DFT results

La2MnNi3Sb4 [P-4m2]; r²SCAN; ΔEf -0.71 eV/atom
Cs3AgO2 [Pnnm]; r²SCAN+rVV10; effective mass of electrons 1.00 m_e